First-principles data

Calculations on rubidium cyanate (No. 46) with r2SCAN meta-GGA yield a volume of 18.2 Å³ per atom. Calculations on AgAl5O8 (No. 216) with r2SCAN+rVV10 yield a volume of 9.8 Å³ per atom.